Relaxed structures from a DFT study of the CsCl-type NiAl(110) / 7 atomic planes of N-terminated rock-salt TaN(111) / CsCl-type NiAl(110) junction

They can include metastable forms and reference structures, such as a clean host or a free molecule. Learned potentials proposed many of the starting structures, and made any amorphous part.

One of the parted halves (38 Al, 44 N, 38 Ni and 33 Ta atoms), relaxed in r2SCAN with the first 32 atoms held:
153
Lattice="8.1417 0 0 0.1958 11.368 0 0 0 40" pbc="T T F"
Ni 0.372 0.206 31.086
Ni 4.443 0.206 31.086
Al 2.432 1.627 31.086
Al 6.503 1.627 31.086
Ni 0.421 3.047 31.086
Ni 4.492 3.047 31.086
Al 2.481 4.468 31.086
Al 6.552 4.468 31.086
Ni 0.47 5.889 31.086
Ni 4.541 5.889 31.086
Al 2.53 7.31 31.086
Al 6.601 7.31 31.086
Ni 0.519 8.731 31.086
Ni 4.59 8.731 31.086
Al 2.579 10.152 31.086
Al 6.65 10.152 31.086
Ni 2.408 0.206 33.116
Ni 6.478 0.206 33.116
Al 0.397 1.627 33.116
Al 4.468 1.627 33.116
Ni 2.457 3.047 33.116
Ni 6.527 3.047 33.116
Al 0.446 4.468 33.116
Al 4.516 4.468 33.116
Ni 2.506 5.889 33.116
Ni 6.576 5.889 33.116
Al 0.495 7.31 33.116
Al 4.565 7.31 33.116
Ni 2.554 8.731 33.116
Ni 6.625 8.731 33.116
Al 0.544 10.152 33.116
Al 4.614 10.152 33.116
Ta 1.602 5.029 15.616
N 0.364 6.412 16.146
N 6.965 1.24 16.248
N 4.036 2.279 16.227
N 3.399 5.344 16.151
N 4.915 10.515 16.215
N 1.766 0.181 16.29
N 1.128 3.286 16.25
N 6.312 4.28 16.322
N 5.589 7.384 16.308
N 2.675 8.427 16.273
N 7.859 9.449 16.358
Ta 5.158 0.948 16.985
Ta 6.793 6.051 17.04
Ta 3.093 10.141 17.036
Ta 8.323 11.225 17.04
Ta 6.051 9.138 17.065
Ta 7.557 3.004 17.228
Ta 4.421 4.003 17.178
Ta 2.276 1.933 17.444
Ta 3.763 7.074 17.4
Ta 0.991 8.039 17.417
N 2.031 6.505 18.428
N 3.585 0.5 18.487
N 0.398 1.477 18.529
N 5.746 2.549 18.502
N 5.158 5.571 18.548
N 7.296 7.622 18.549
N 4.43 8.914 18.496
N 1.502 9.865 18.536
N 6.659 10.807 18.479
N 2.94 3.527 18.639
N 7.936 4.579 18.625
Ta 3.23 5.35 19.664
Ta 2.677 8.281 19.738
Ta 1.744 0.255 19.779
Ta 6.763 1.121 19.842
Ta 1.123 3.222 19.815
Ta 0.497 6.225 19.8
Ta 5.552 7.364 19.833
Ta 4.942 10.679 19.828
Ta 4.177 2.12 19.937
Ta 7.863 9.425 19.862
Ta 6.286 4.302 19.99
N 3.14 10.155 20.934
N 7.492 2.902 20.981
N 6.884 5.956 21.018
N 0.953 7.907 21.043
N 6.101 9.277 21.037
N 2.439 1.714 21.141
N 4.392 3.935 21.069
N 1.606 5.001 21.099
N 3.673 6.814 21.125
N 8.2 11.228 21.054
N 5.19 0.725 21.406
Ta 7.171 7.681 22.129
Ta 4.349 8.636 22.061
Ta 1.385 9.779 22.062
Ta 0.547 1.575 22.167
Ta 5.127 5.622 22.206
Ta 5.831 2.595 22.259
Ta 2.595 3.543 22.295
Ta 2.085 6.581 22.736
Ta 3.488 0.617 22.83
Ta 6.587 10.836 22.784
N 2.584 8.449 23.195
N 1.619 0.111 23.306
N 7.884 9.368 23.348
N 4.715 10.282 23.257
N 5.452 7.383 23.359
N 7.062 1.247 23.528
N 3.996 2.477 23.488
N 3.371 5.182 23.471
N 0.192 6.393 23.455
N 0.929 3.15 23.578
N 6.119 4.32 23.655
Ta 7.95 4.612 24.358
Al 4.498 4.054 24.777
Al 0.343 1.779 24.968
Al 0.578 10.12 25.031
Ni 2.237 0.131 25.134
Ni 4.269 1.571 25.143
Al 0.562 7.254 25.142
Al 4.718 7.303 25.078
Ni 2.589 8.605 25.127
Ni 6.753 8.889 25.107
Al 4.618 10.313 25.126
Ni 6.548 0.234 25.183
Ni 2.729 5.909 25.169
Ni 0.453 5.665 26.832
Ni 0.375 0.318 26.973
Al 2.472 1.669 26.957
Al 6.423 1.712 27.019
Ni 0.362 3.058 26.986
Al 2.463 4.421 27.009
Al 6.529 4.457 26.995
Ni 4.556 5.823 26.996
Al 6.658 7.259 26.997
Ni 0.538 8.734 27.035
Ni 4.642 8.707 26.974
Ni 4.456 0.255 27.14
Ni 4.482 3.125 27.08
Al 2.531 7.262 27.107
Al 2.595 10.128 27.077
Al 6.669 10.179 27.099
Ni 2.403 0.226 29.045
Al 0.397 1.646 29.044
Ni 2.451 3.05 29.031
Al 0.438 4.471 29.048
Ni 6.558 5.88 29.036
Al 0.486 7.267 29.027
Al 4.571 7.305 29.043
Ni 6.64 8.704 29.046
Ni 6.49 0.236 29.076
Al 4.461 1.645 29.093
Ni 6.525 3.061 29.062
Al 4.512 4.477 29.082
Ni 2.508 5.871 29.089
Ni 2.527 8.71 29.082
Al 4.616 10.138 29.067
Al 0.545 10.17 29.052

One of the parted halves (38 Al, 44 N, 38 Ni and 33 Ta atoms), relaxed in r2SCAN with the first 32 atoms held:
153
Lattice="8.1417 0 0 0.1958 11.368 0 0 0 40" pbc="T T F"
Ni 0.372 0.206 31.086
Ni 4.443 0.206 31.086
Al 2.432 1.627 31.086
Al 6.503 1.627 31.086
Ni 0.421 3.047 31.086
Ni 4.492 3.047 31.086
Al 2.481 4.468 31.086
Al 6.552 4.468 31.086
Ni 0.47 5.889 31.086
Ni 4.541 5.889 31.086
Al 2.53 7.31 31.086
Al 6.601 7.31 31.086
Ni 0.519 8.731 31.086
Ni 4.59 8.731 31.086
Al 2.579 10.152 31.086
Al 6.65 10.152 31.086
Ni 2.408 0.206 33.116
Ni 6.478 0.206 33.116
Al 0.397 1.627 33.116
Al 4.468 1.627 33.116
Ni 2.457 3.047 33.116
Ni 6.527 3.047 33.116
Al 0.446 4.468 33.116
Al 4.516 4.468 33.116
Ni 2.506 5.889 33.116
Ni 6.576 5.889 33.116
Al 0.495 7.31 33.116
Al 4.565 7.31 33.116
Ni 2.554 8.731 33.116
Ni 6.625 8.731 33.116
Al 0.544 10.152 33.116
Al 4.614 10.152 33.116
N 4.854 10.471 16.081
N 1.799 0.176 16.166
N 6.961 1.188 16.234
N 4.031 2.203 16.227
N 0.408 6.314 16.226
N 5.595 7.337 16.17
N 7.783 9.394 16.175
N 1.1 3.25 16.278
N 6.343 4.233 16.256
N 3.364 5.23 16.276
N 2.679 8.308 16.302
Ta 5.218 0.748 16.931
Ta 5.976 9.103 16.92
Ta 2.243 1.834 17.026
Ta 6.732 6.027 16.984
Ta 4.529 3.92 17.108
Ta 1.578 5.024 17.053
Ta 0.827 8.185 17.088
Ta 3.012 10.096 17.087
Ta 7.459 2.8 17.161
Ta 0.285 11.071 17.346
Ta 3.832 7.002 17.389
N 3.519 0.483 18.441
N 5.217 5.536 18.433
N 4.488 8.871 18.445
N 6.505 10.837 18.357
N 0.603 1.59 18.5
N 5.768 2.567 18.501
N 2.066 6.529 18.53
N 7.365 7.623 18.482
N 1.565 9.541 18.511
N 2.893 3.535 18.584
N 8.095 4.564 18.582
Ta 1.677 0.025 19.628
Ta 2.841 8.182 19.746
Ta 7.884 9.561 19.664
Ta 6.897 1.092 19.777
Ta 3.469 5.363 19.802
Ta 5.649 7.317 19.753
Ta 4.958 10.617 19.817
Ta 4.184 2.085 19.876
Ta 1.129 3.206 19.934
Ta 6.315 4.383 19.863
Ta 0.522 6.172 19.919
N 0.872 8.047 20.888
N 3.165 10.147 20.882
N 2.43 1.619 20.993
N 7.47 2.897 20.961
N 4.521 3.868 21.041
N 6.18 9.195 20.987
N 1.62 4.965 21.112
N 6.925 5.906 21.055
N 8.204 11.2 21.11
N 5.259 0.694 21.292
N 3.4 6.804 21.336
Ta 4.319 8.597 22.016
Ta 1.432 9.762 22.024
Ta 5.091 5.707 22.144
Ta 7.176 7.622 22.132
Ta 0.618 1.598 22.177
Ta 5.865 2.524 22.226
Ta 2.612 3.509 22.253
Ta 3.473 0.603 22.683
Ta 6.623 10.793 22.766
Ta 2.135 6.557 22.92
N 2.556 8.481 23.214
N 4.734 10.311 23.19
N 1.651 0.054 23.291
N 7.905 9.342 23.316
N 4.049 2.396 23.426
N 5.484 7.395 23.362
N 7.05 1.218 23.492
N 3.444 5.115 23.505
N 0.183 6.41 23.48
N 0.925 3.136 23.593
N 6.167 4.26 23.593
Ta 7.951 4.593 24.345
Al 4.556 3.997 24.704
Al 0.34 1.773 24.968
Al 0.601 10.108 24.986
Ni 2.26 0.141 25.107
Ni 4.279 1.57 25.124
Al 4.745 7.304 25.08
Ni 2.6 8.584 25.131
Ni 6.745 8.903 25.14
Al 4.629 10.308 25.072
Ni 6.574 0.217 25.17
Ni 2.776 5.889 25.227
Al 0.54 7.254 25.183
Al 2.484 1.67 26.944
Ni 0.465 5.66 26.86
Ni 0.392 0.314 26.958
Al 6.424 1.705 27.004
Ni 0.364 3.05 26.993
Al 2.47 4.412 27.036
Al 6.539 4.46 26.989
Ni 4.579 5.839 27.029
Al 6.664 7.269 27.014
Ni 4.644 8.721 26.972
Ni 0.548 8.761 27.037
Ni 4.455 0.243 27.116
Ni 4.494 3.138 27.053
Al 2.536 7.267 27.124
Al 2.604 10.135 27.058
Al 6.675 10.19 27.104
Ni 2.405 0.229 29.041
Al 0.398 1.641 29.04
Ni 2.457 3.038 29.037
Ni 6.561 5.878 29.035
Al 0.49 7.272 29.028
Al 4.577 7.312 29.048
Ni 6.488 0.239 29.077
Al 4.465 1.643 29.077
Ni 6.528 3.055 29.054
Al 0.442 4.465 29.056
Al 4.516 4.471 29.082
Ni 2.511 5.872 29.098
Ni 2.533 8.721 29.082
Ni 6.644 8.714 29.054
Al 4.617 10.144 29.064
Al 0.55 10.176 29.052

One of the parted halves (40 Al and 40 Ni atoms), relaxed in r2SCAN with the first 32 atoms held:
80
Lattice="8.1417 0 0 0.1958 11.368 0 0 0 40" pbc="T T F"
Ni 2.977 0.965 6.5
Ni 7.048 0.965 6.5
Al 0.966 2.386 6.5
Al 5.037 2.386 6.5
Ni 3.026 3.807 6.5
Ni 7.097 3.807 6.5
Al 1.015 5.228 6.5
Al 5.086 5.228 6.5
Ni 3.075 6.649 6.5
Ni 7.146 6.649 6.5
Al 1.064 8.07 6.5
Al 5.135 8.07 6.5
Ni 3.124 9.491 6.5
Ni 7.195 9.491 6.5
Al 1.113 10.912 6.5
Al 5.184 10.912 6.5
Ni 0.942 0.965 8.53
Ni 5.013 0.965 8.53
Al 3.002 2.386 8.53
Al 7.073 2.386 8.53
Ni 0.991 3.807 8.53
Ni 5.062 3.807 8.53
Al 3.051 5.228 8.53
Al 7.122 5.228 8.53
Ni 1.04 6.649 8.53
Ni 5.111 6.649 8.53
Al 3.1 8.07 8.53
Al 7.171 8.07 8.53
Ni 1.089 9.491 8.53
Ni 5.16 9.491 8.53
Al 3.149 10.912 8.53
Al 7.22 10.912 8.53
Ni 2.977 0.965 10.56
Ni 7.048 0.965 10.56
Al 0.966 2.386 10.552
Al 5.037 2.386 10.552
Ni 3.026 3.807 10.56
Ni 7.097 3.807 10.561
Al 1.015 5.228 10.552
Al 5.086 5.228 10.552
Ni 3.075 6.649 10.561
Ni 7.146 6.649 10.561
Al 1.064 8.07 10.552
Al 5.135 8.07 10.552
Ni 3.124 9.491 10.56
Ni 7.195 9.491 10.56
Al 1.113 10.912 10.552
Al 5.184 10.912 10.552
Ni 0.942 0.965 12.563
Ni 5.012 0.965 12.563
Al 3.002 2.386 12.591
Al 7.072 2.386 12.591
Ni 0.991 3.807 12.564
Ni 5.061 3.807 12.564
Al 3.05 5.228 12.591
Al 7.121 5.228 12.591
Ni 1.04 6.649 12.564
Ni 5.11 6.649 12.564
Al 3.099 8.07 12.591
Al 7.17 8.07 12.591
Ni 1.088 9.491 12.564
Ni 5.159 9.491 12.564
Al 3.148 10.912 12.59
Al 7.219 10.912 12.59
Ni 2.977 0.964 14.511
Ni 7.048 0.964 14.511
Ni 3.026 3.807 14.511
Ni 7.097 3.807 14.512
Ni 3.075 6.649 14.512
Ni 7.146 6.649 14.511
Ni 3.124 9.492 14.512
Ni 7.195 9.492 14.511
Al 0.966 2.386 14.687
Al 5.037 2.386 14.686
Al 1.015 5.228 14.687
Al 5.086 5.228 14.687
Al 1.064 8.07 14.686
Al 5.135 8.07 14.686
Al 1.113 10.912 14.686
Al 5.184 10.912 14.686

One of the parted halves (38 Al, 44 N, 38 Ni and 33 Ta atoms), relaxed in r2SCAN with the first 32 atoms held:
153
Lattice="8.1417 0 0 0.1958 11.368 0 0 0 40" pbc="T T F"
Ni 2.977 0.965 6.5
Ni 7.048 0.965 6.5
Al 0.966 2.386 6.5
Al 5.037 2.386 6.5
Ni 3.026 3.807 6.5
Ni 7.097 3.807 6.5
Al 1.015 5.228 6.5
Al 5.086 5.228 6.5
Ni 3.075 6.649 6.5
Ni 7.146 6.649 6.5
Al 1.064 8.07 6.5
Al 5.135 8.07 6.5
Ni 3.124 9.491 6.5
Ni 7.195 9.491 6.5
Al 1.113 10.912 6.5
Al 5.184 10.912 6.5
Ni 0.942 0.965 8.53
Ni 5.013 0.965 8.53
Al 3.002 2.386 8.53
Al 7.073 2.386 8.53
Ni 0.991 3.807 8.53
Ni 5.062 3.807 8.53
Al 3.051 5.228 8.53
Al 7.122 5.228 8.53
Ni 1.04 6.649 8.53
Ni 5.111 6.649 8.53
Al 3.1 8.07 8.53
Al 7.171 8.07 8.53
Ni 1.089 9.491 8.53
Ni 5.16 9.491 8.53
Al 3.149 10.912 8.53
Al 7.22 10.912 8.53
Ni 7.07 0.986 10.53
Ni 7.092 3.823 10.536
Al 5.092 5.21 10.533
Ni 3.076 6.625 10.541
Al 5.136 8.051 10.527
Ni 3.112 9.473 10.548
Ni 2.963 0.997 10.584
Al 0.975 2.429 10.593
Al 5.033 2.393 10.584
Ni 3.049 3.811 10.561
Al 1.018 5.219 10.575
Ni 7.151 6.65 10.582
Al 1.063 8.058 10.556
Ni 7.184 9.472 10.553
Al 1.116 10.894 10.558
Al 5.176 10.929 10.559
Al 7.075 2.438 12.517
Ni 5.093 6.549 12.525
Ni 5.125 9.428 12.5
Al 7.212 10.913 12.52
Ni 0.935 0.935 12.563
Al 2.962 2.459 12.626
Al 3.048 5.236 12.618
Al 7.131 5.297 12.611
Ni 1.094 6.671 12.592
Al 3.17 7.986 12.579
Al 7.135 8.043 12.646
Ni 1.102 9.385 12.627
Al 3.156 10.899 12.557
Ni 4.975 1.002 12.663
Ni 5.055 3.884 12.658
Ni 0.987 4.068 12.849
Ni 7.041 1.021 14.444
Al 0.898 2.386 14.432
Ni 5.398 8.058 14.439
Ni 3.177 9.367 14.436
Ni 2.951 0.922 14.548
Ni 6.957 3.833 14.47
Ni 7.407 9.576 14.487
Al 5.246 10.74 14.502
Al 1.194 10.92 14.542
Al 4.979 2.393 14.589
Al 1.175 7.959 14.643
Al 4.986 5.577 14.834
Ta 1.487 4.998 15.299
N 0.524 6.666 15.922
N 3.386 5.267 15.966
N 1.361 3.112 16.128
N 6.096 4.328 16.107
N 5.571 7.1 16.093
N 2.623 8.429 16.078
N 1.77 0.127 16.222
N 6.977 1.278 16.335
N 4.121 2.181 16.257
N 7.931 9.459 16.321
N 4.897 10.571 16.341
Ta 6.073 8.959 16.763
Ta 7.692 3.197 16.981
Ta 7.162 5.924 17.006
Ta 3.727 6.972 17.324
Ta 3.118 10.014 17.325
Ta 2.369 1.796 17.37
Ta 4.467 3.962 17.405
Ta 8.268 11.261 17.394
Ta 5.354 0.854 17.489
Ta 1.001 8.136 17.477
N 5.205 5.655 18.384
N 4.469 8.759 18.438
N 0.5 1.709 18.472
N 7.231 7.703 18.463
N 6.579 10.616 18.52
N 3.486 0.454 18.592
N 5.709 2.631 18.649
N 2.796 3.609 18.56
N 7.942 4.584 18.551
N 2.16 6.514 18.57
N 1.452 10.013 18.64
Ta 5.46 7.312 19.639
Ta 0.401 6.311 19.671
Ta 2.566 8.426 19.68
Ta 7.855 9.438 19.708
Ta 6.987 1.103 19.752
Ta 1.12 3.285 19.849
Ta 3.463 5.263 19.798
Ta 4.905 10.57 19.788
Ta 1.726 0.373 19.904
Ta 3.855 2.199 19.922
Ta 6.218 4.376 19.911
N 7.414 2.893 20.993
N 1.629 5.038 21.002
N 6.831 6.142 20.982
N 3.815 7.122 21.033
N 0.844 8.1 21.012
N 6.055 9.086 20.993
N 3.139 10.089 21.04
N 4.537 3.781 21.138
N 0.19 11.078 21.1
N 5.245 0.722 21.154
N 2.657 1.452 21.456
Ta 0.637 1.636 22.194
Ta 5.138 5.603 22.187
Ta 2.747 3.504 22.286
Ta 2.241 6.511 22.39
Ta 7.388 7.599 22.445
Ta 5.87 2.695 22.499
Ta 4.459 8.709 22.512
Ta 1.522 9.796 22.51
Ta 6.736 10.892 22.558
Ta 3.565 0.565 22.978
N 6.965 1.223 23.322
N 3.352 5.301 23.279
N 5.628 7.401 23.297
N 2.645 8.378 23.262
N 7.843 9.385 23.27
N 1.06 3.244 23.435
N 0.448 6.368 23.425
N 5 10.378 23.402
N 1.739 0.066 23.461
N 4.129 2.311 23.494
N 6.331 4.367 23.468
Ta 8.091 4.628 24.091

One of the parted halves (38 Al, 44 N, 38 Ni and 33 Ta atoms), relaxed in r2SCAN with the first 32 atoms held:
153
Lattice="8.1417 0 0 0.1958 11.368 0 0 0 40" pbc="T T F"
Ni 2.977 0.965 6.5
Ni 7.048 0.965 6.5
Al 0.966 2.386 6.5
Al 5.037 2.386 6.5
Ni 3.026 3.807 6.5
Ni 7.097 3.807 6.5
Al 1.015 5.228 6.5
Al 5.086 5.228 6.5
Ni 3.075 6.649 6.5
Ni 7.146 6.649 6.5
Al 1.064 8.07 6.5
Al 5.135 8.07 6.5
Ni 3.124 9.491 6.5
Ni 7.195 9.491 6.5
Al 1.113 10.912 6.5
Al 5.184 10.912 6.5
Ni 0.942 0.965 8.53
Ni 5.013 0.965 8.53
Al 3.002 2.386 8.53
Al 7.073 2.386 8.53
Ni 0.991 3.807 8.53
Ni 5.062 3.807 8.53
Al 3.051 5.228 8.53
Al 7.122 5.228 8.53
Ni 1.04 6.649 8.53
Ni 5.111 6.649 8.53
Al 3.1 8.07 8.53
Al 7.171 8.07 8.53
Ni 1.089 9.491 8.53
Ni 5.16 9.491 8.53
Al 3.149 10.912 8.53
Al 7.22 10.912 8.53
Ni 7.066 0.987 10.537
Ni 7.088 3.825 10.542
Al 5.092 5.216 10.53
Ni 3.073 6.622 10.542
Al 5.134 8.047 10.526
Ni 3.11 9.47 10.548
Ni 2.963 0.999 10.579
Al 0.974 2.436 10.585
Al 5.034 2.391 10.582
Ni 3.055 3.816 10.558
Al 1.015 5.217 10.579
Ni 7.149 6.651 10.591
Al 1.061 8.054 10.555
Ni 7.183 9.467 10.552
Al 1.117 10.895 10.558
Al 5.177 10.926 10.553
Ni 0.951 0.969 12.544
Al 7.072 2.428 12.53
Ni 5.088 6.549 12.533
Ni 5.113 9.424 12.486
Al 7.225 10.906 12.513
Al 2.973 2.463 12.621
Ni 5.047 3.885 12.632
Al 3.043 5.235 12.623
Al 7.124 5.299 12.623
Ni 1.084 6.666 12.593
Al 3.162 7.977 12.583
Ni 1.113 9.373 12.615
Al 3.168 10.902 12.559
Ni 4.995 0.981 12.651
Al 7.134 8.058 12.666
Ni 0.982 4.076 12.868
Al 0.89 2.386 14.431
Ni 5.403 8.079 14.439
Ni 3.151 9.329 14.449
Ni 7.077 0.972 14.481
Ni 6.927 3.82 14.467
Ni 7.445 9.624 14.512
Al 5.245 10.709 14.491
Al 1.255 10.938 14.462
Ni 2.977 0.972 14.553
Al 5.006 2.376 14.57
Al 1.12 7.948 14.648
Al 4.96 5.586 14.85
Ta 1.43 4.989 15.343
N 3.334 5.301 15.941
N 0.463 6.656 15.949
N 1.255 3.087 16.133
N 6.036 4.331 16.107
N 5.538 7.111 16.089
N 2.59 8.443 16.112
N 1.769 0.082 16.22
N 4.052 2.15 16.184
N 6.862 1.292 16.349
N 7.856 9.364 16.338
N 4.868 10.546 16.315
Ta 5.979 8.933 16.855
Ta 7.585 3.176 16.994
Ta 7.086 5.915 17.045
Ta 8.236 11.218 17.056
Ta 3.688 6.981 17.34
Ta 2.324 1.822 17.406
Ta 4.354 3.898 17.388
Ta 3.106 10.056 17.395
Ta 5.19 0.851 17.517
Ta 1.002 8.108 17.486
N 2.592 3.717 18.422
N 5.075 5.667 18.356
N 0.389 1.573 18.527
N 2.051 6.561 18.535
N 7.218 7.698 18.511
N 4.519 8.689 18.476
N 6.633 10.716 18.453
N 5.726 2.653 18.592
N 7.841 4.589 18.567
N 1.239 9.94 18.566
N 3.516 0.352 18.665
Ta 1.706 0.203 19.71
Ta 3.789 2.264 19.705
Ta 1.056 3.327 19.683
Ta 3.247 5.262 19.707
Ta 0.357 6.306 19.665
Ta 2.587 8.474 19.663
Ta 6.834 1.106 19.819
Ta 6.046 4.385 19.832
Ta 5.5 7.184 19.811
Ta 7.674 9.55 19.831
Ta 5.002 10.465 19.924
N 7.332 2.985 21.017
N 3.676 7.045 21.048
N 0.828 8.129 21.016
N 5.057 0.981 21.078
N 2.071 1.926 21.062
N 4.32 3.824 21.093
N 1.541 4.968 21.057
N 6.907 5.98 21.076
N 6.067 8.845 21.074
N 3.077 10.188 21.051
N 0.269 11.165 21.084
Ta 5.057 5.574 22.143
Ta 6.547 10.718 22.166
Ta 3.602 0.308 22.47
Ta 0.56 1.378 22.527
Ta 5.757 2.399 22.524
Ta 7.904 4.542 22.497
Ta 2.174 6.57 22.497
Ta 7.296 7.638 22.508
Ta 4.469 8.633 22.491
Ta 1.417 9.682 22.543
Ta 2.833 3.499 22.59
N 1.733 0.09 23.342
N 6.933 1.134 23.33
N 0.978 3.193 23.305
N 6.189 4.192 23.297
N 0.367 6.279 23.312
N 5.541 7.293 23.342
N 2.593 8.352 23.315
N 7.825 9.35 23.309
N 3.934 2.135 23.378
N 3.244 5.241 23.362
N 4.797 10.359 23.403

One of the parted halves (40 Al and 40 Ni atoms), relaxed in r2SCAN with the first 32 atoms held:
80
Lattice="8.1417 0 0 0.1958 11.368 0 0 0 40" pbc="T T F"
Ni 0.372 0.206 31.086
Ni 4.443 0.206 31.086
Al 2.432 1.627 31.086
Al 6.503 1.627 31.086
Ni 0.421 3.047 31.086
Ni 4.492 3.047 31.086
Al 2.481 4.468 31.086
Al 6.552 4.468 31.086
Ni 0.47 5.889 31.086
Ni 4.541 5.889 31.086
Al 2.53 7.31 31.086
Al 6.601 7.31 31.086
Ni 0.519 8.731 31.086
Ni 4.59 8.731 31.086
Al 2.579 10.152 31.086
Al 6.65 10.152 31.086
Ni 2.408 0.206 33.116
Ni 6.478 0.206 33.116
Al 0.397 1.627 33.116
Al 4.468 1.627 33.116
Ni 2.457 3.047 33.116
Ni 6.527 3.047 33.116
Al 0.446 4.468 33.116
Al 4.516 4.468 33.116
Ni 2.506 5.889 33.116
Ni 6.576 5.889 33.116
Al 0.495 7.31 33.116
Al 4.565 7.31 33.116
Ni 2.554 8.731 33.116
Ni 6.625 8.731 33.116
Al 0.544 10.152 33.116
Al 4.614 10.152 33.116
Al 0.399 1.627 24.929
Al 4.471 1.626 24.93
Al 0.449 4.469 24.929
Al 4.52 4.469 24.93
Al 0.498 7.311 24.93
Al 4.569 7.311 24.93
Al 0.547 10.153 24.929
Al 4.617 10.152 24.93
Ni 2.41 0.206 25.105
Ni 6.481 0.205 25.105
Ni 2.46 3.048 25.105
Ni 6.53 3.047 25.105
Ni 2.509 5.889 25.105
Ni 6.579 5.89 25.105
Ni 2.557 8.731 25.105
Ni 6.629 8.732 25.105
Al 2.435 1.627 27.025
Al 6.505 1.627 27.026
Al 2.484 4.469 27.025
Al 6.555 4.469 27.025
Al 2.532 7.311 27.026
Al 6.604 7.311 27.025
Al 2.581 10.153 27.025
Al 6.652 10.153 27.026
Ni 0.375 0.206 27.052
Ni 4.446 0.205 27.052
Ni 0.424 3.048 27.052
Ni 4.495 3.048 27.052
Ni 0.473 5.889 27.052
Ni 4.544 5.89 27.052
Ni 0.521 8.732 27.052
Ni 4.593 8.732 27.052
Ni 2.41 0.205 29.055
Ni 6.481 0.206 29.056
Al 0.399 1.627 29.064
Al 4.469 1.627 29.064
Ni 2.459 3.047 29.055
Ni 6.529 3.048 29.056
Al 0.448 4.468 29.064
Al 4.518 4.469 29.064
Ni 2.508 5.889 29.055
Ni 6.579 5.889 29.055
Al 0.497 7.31 29.064
Al 4.567 7.31 29.064
Ni 2.556 8.732 29.055
Ni 6.628 8.731 29.056
Al 0.545 10.153 29.064
Al 4.616 10.152 29.064
